{"compound": "NH2/NH-terminated amorphous Si3N4 (4.3 NH2/nm², 4.3 NH/nm²)", "system": "reaction MoF6 → MoF5* + F* (opening one of the surface's Si-N bonds), 1.16 nm² cell, gas at 10 Pa", "method": "transition-state theory on HSE06-D3(BJ)//r2SCAN+rVV10", "remark": "r2SCAN+rVV10 missed its lab check on sticking probabilities; its edge-sharing tetrahedra may be unusually reactive; one patch of a glass that a learned potential made; the slab has a lower form; with estimated vibrations", "Arrhenius activation energy referenced to the adsorbed state at 250 °C [eV]": 0.56, "log10 of the rate constant from the adsorbed state in s⁻¹ at 250 °C": 7.6, "log10 of the reverse rate constant in s⁻¹ at 250 °C": 0.1, "log10(forward TOF / s⁻¹) at 250 °C, without the back reaction": 3.8}
{"compound": "β-Ga2O3", "space_group": "C2/m", "system": "Fe_Ga, on the Ga site with 6 O neighbours at a mean 2.00 Å, net spin 5 μB at charge 0 and 4 μB at charge -1", "method": "HISS", "remark": "the host also self-traps holes; this level is far from its measurements; such values missed their lab check", "emission bandwidth at 0 K for hole capture by a center of charge -1 [eV]": 0.60}
{"compound": "the aqueous cleavage of the Si-N bond of Si(NHSiH3)2(OH)-NHSiH3 (a cluster model of silicon nitride) by HF with H3PO4", "system": "3 further explicit waters, etchant at 1 mol/L, its parts already together, associative path", "method": "LC-ωPBE-D3(BJ)/SMD//B3LYP-D4", "remark": "this method missed its lab check", "relative Gibbs energy of the pre-reactive complex (25 °C, separated reactants as zero) [kJ/mol]": 23.7, "free energy of the Si–O bond-forming transition state TS1 relative to the isolated reactants at 25 °C [kJ/mol]": 43.2, "Gibbs free energy of the first intermediate (adduct) relative to the separated reactants at 25 °C [kJ/mol]": 12.1, "ΔG of TS2 vs. separated reactants (H transfer, 25 °C) [kJ/mol]": 21.6, "ΔG(IM2) relative to isolated reactants (adduct, T = 25 °C) [kJ/mol]": 12.3, "ΔG of TS3 vs. separated reactants (Si-F bond forming, 2 H transfers, 25 °C) [kJ/mol]": 26.9}
{"compound": "α-cristobalite SiO2(101) with 4.9 single silanols per nm²", "system": "C atom (in C12H15Hf; bonded to 3 C and Hf; one of 2 alike) of the adsorbed product of the step O-Hf(MeCp)2(OMe)* → O-HfH(MeCp)2* + H2C=O (earlier: Hf(MeCp)2Me(OMe) binds at O-H and loses Me as CH4), coverage 0.61 per nm²", "method": "HSE06 ΔSCF on r2SCAN+rVV10 geometries", "remark": "its lab check passed, but had no case like this; the product may have lower forms", "binding energy Eb of the carbon 1s level with respect to the vacuum level of the surface without adsorbates (calibrated to one measured line) [eV]": 290.64}
{"compound": "bare W(110)", "system": "reaction [C2H6N]* + AlMe3 → Me* + [C2H6N]AlMe2 (AlMe3 = trimethylaluminium) at a full inhibitor layer of bis(dimethylamino)dimethylsilane (bound by SiMe2(NMe2)2 → SiC4H12N* + C2H6N*; 1.3 per nm²), 1.48 nm² cell, gas at 10 Pa", "method": "transition-state theory on r2SCAN+rVV10", "remark": "not checked against measurements; from a constrained structure, not a true saddle; with estimated vibrations", "log10 of the reactive sticking probability at 250 °C": -0.1}
{"compound": "monoclinic HfO2", "system": "N_O–F_O, charge 0, on the O site with 3 Hf at 2.04 to 2.14 Å and the O site with 4 Hf at 2.14 to 2.25 Å", "method": "DFT-r2SCAN", "remark": "such values missed their lab check", "O 1s initial-state CLS (binding-energy scale, perfect-crystal reference) of one atom at a distance of 3.5 Å from the defect centre [eV]": 0.08, "O 1s initial-state CLS (binding-energy scale, perfect-crystal reference) of one atom at a distance of 3.8 Å from the defect centre [eV]": 0.18, "O 1s initial-state CLS (binding-energy scale, perfect-crystal reference) of one atom at a distance of 4.7 Å from the defect centre [eV]": -0.18, "O 1s initial-state CLS (binding-energy scale, perfect-crystal reference) of one atom at a distance of 5.0 Å from the defect centre [eV]": 0.20, "O 1s initial-state CLS (binding-energy scale, perfect-crystal reference) of one atom at a distance of 5.2 Å from the defect centre [eV]": 0.16}
{"compound": "amorphous In-Ga-Zn-O (In:Ga:Zn = 1:1:4)", "system": "O atom (bonded to 1 In, 1 Ga and 1 Zn; 3.83 Å from the defect) at interstitial H (charge -1; as a hydroxyl; nearest metals Zn at 2.5 Å, Zn at 2.6 Å, In at 2.7 Å, In at 2.8 Å and Zn at 2.9 Å)", "method": "LAK on r2SCAN geometries", "remark": "such values missed their lab check; a learned potential made the glass; it may ionize in a larger cell; metals trap two of the electrons, and in HSE06 such forms are almost never as stable as charge +1", "¹⁷O C_Q [MHz]": -2.87}
{"compound": "Ge", "system": "N_Ge–N_Ge, at the measured lattice, charge 0, atom: Ge with 1 N at 1.94 Å and 3 Ge at 2.46 to 2.52 Å, 1.9 Å from the defect", "method": "HSE06 ΔSCF on r2SCAN geometries", "remark": "such values missed their lab check; one k-point can split like atoms by about 0.3 eV", "change in germanium 2p binding energy from its perfect-crystal value [eV]": 0.47}